Calculated properties

## Nb2O4(TeO3) [P212121]
r2SCAN, of the electrons alone, at long wavelengths results
birefringence: 0.047
refractive index: 2.277

## Ba2Pb [#194]
DFT-r2SCAN results
formation energy from the elements: -0.70 eV atom⁻¹
experiment: Ba2Pb (Pnma): formation enthalpy -201 kJ/mol, or -0.694 eV/atom

## NbSe4 [#49]
DFT-r2SCAN results
width of the transparency window above the lowest plasmon: 1.05 eV
width of the photon-energy interval showing hyperbolic behaviour: 0.81 eV
chroma: 8
lightness index L*: 57
color coordinate a*: -7
CIELAB b*: 3

## SmMnSbO [#129]
DFT-r2SCAN results
formation energy from the elements: -1.95 eV atom⁻¹

## NaGeSbTe3 [#156]
DFT-HSE06 results
theoretical energy gap: 1.15 eV

## Sc3Ru3BAs2 [P-62m]
DFT-r2SCAN results
magnetic moment per atom: 0.00 μB/atom

## La3GaN [#167]
phonons alone in PBEsol, at 300 K results
electron mean free path at 300 K: 3.5 nm

## triclinic niobium trisulfide
r2SCAN+rVV10 results
magnetic moment per atom: 0.00 μB/atom